Simulation summary

* Ru (R-3m), (0001) surface, 10.7 Å film: GGA-PBEsol E$_{surf}$ 2.88 J/m²
* (11-20) hexagonal AuBaO$_2$ surface (P6$_3$/mmc, #194), 6.3 Å film: WC (remark: doubtful: it includes the strain energy of another functional's geometry) E$_{surf}$ 0.45 J/m²
* (110) antifluorite rubidium(I) oxide surface (Fm-3m, #225), 4.7 Å film: DFT-LDA E$_{surf}$ 0.38 J/m²
* (11-20) hexagonal GaZnTa$_4$C$_2$ surface (P-6m2, #187), 7.7 Å film: SevenNet-l3i5 (machine-learned potential) E$_{surf}$ 2.20 J/m²
* trigonal Rb2KAt3 (P-3m1), (11-20) slab, 10.4 Å slab: r2SCAN+SOC (remark: doubtful: it includes the strain energy of another functional's geometry) E$_{surf}$ 0.17 J/m²
* (110) cubic barium difluoride surface, 6.5 Å film: r2SCAN+rVV10 E$_{surf}$ 0.61 J/m² [experiment: BaF2 (Fm-3m): surface energy 0.28 J/m² (single crystal, solid-vapour)]
* (001) monoclinic Rh$_6$IrFe$_2$ surface (C2/m, #12), 12.9 Å film: BEEF-vdW (remark: doubtful: it includes the strain energy of another functional's geometry) E$_{surf}$ 2.06 J/m²
* (110) triclinic BaAs$_2$Te$_2$Se$_6$ surface (P-1, #2), 4.3 Å film: HSE E$_{surf}$ 0.11 J/m²
* (100) tetragonal SnPt$_2$ surface (I4/mmm, #139), 3.9 Å film: GGA-PBEsol E$_{surf}$ 1.56 J/m²
* (100) tetragonal Ga$_5$As$_2$Sb$_3$ surface (I-4m2, #119), 8.4 Å film: HSE E$_{surf}$ 0.54 J/m²
* MgLaSi2 (I41/amd), (110) surface, 7.6 Å film: mBEEF (remark: doubtful: it includes the strain energy of another functional's geometry) E$_{surf}$ 0.98 J/m²
* (110) cubic Cr$_3$W surface (Fm-3m, #225), 10.3 Å film: r²SCAN E$_{surf}$ 3.48 J/m²